DFT results

1. gas-phase reaction MoF6 → MoF5 + F: ωB97M(2)//PBE0-D3(BJ) bond dissociation enthalpy at 298 K 365.6 kJ/mol
2. interstitial hydrogen in amorphous indium gallium zinc oxide (In:Ga:Zn = 1:1:2), charge 0, H coordinated by 2 Zn (1.80 Å, 1.83 Å), nearest-neighbour O of H at 2.32 Å: r²SCAN (remark: a learned potential made the glass) Bader charge on H -0.18 e